According to PET-MAD-S 1.6 (machine-learned potential), In3Ga2AlAs6 (space group P3m1) (remark: without LO-TO splitting) has a highest Γ-point phonon frequency of 368 cm^-1. At the r2SCAN meta-GGA level, Sr2HfZrO6 (space group I4/m) (-3% biaxial strain in the (110) plane) shows a mean atomic volume of 13.2 A^3/atom. At the SevenNet-l3i5 (machine-learned potential) level, SnPtCuPd (space group F-43m) (remark: without LO-TO splitting) shows a highest Γ-point phonon frequency of 167 cm^-1. According to SCAN, Al3Sc4N7 (space group R3m) (remark: doubtful: it includes the strain energy of another functional's geometry) has an E_rel (reference: R-3m ordering, 29% unlike pairs) of 0.262 meV per atom. According to r2SCAN meta-GGA, a free-standing 2D crystal of ordered NbSe0.5Te1.5 (remark: doubtful: it includes the strain energy of another functional's geometry) has an enthalpy of formation of -0.62 eV atom⁻¹. According to LAK, NiTiSi4 (space group R-3m) (remark: doubtful: it includes the strain energy of another functional's geometry) has an enthalpy of formation of -0.20 eV atom⁻¹. According to DFT-LDA, B4N3As (space group P-6m2) has an enthalpy of formation of -0.02 eV atom⁻¹. At the PET-OMat-S (machine-learned potential) level, VTiHf2O8 (space group C2/m) (-2.4% (001) biaxial strain, out-of-plane dimension fixed) shows an E_strain of 21.57 meV per atom and a ⟨σ_∥⟩ (tension positive) of -12.89 GPa.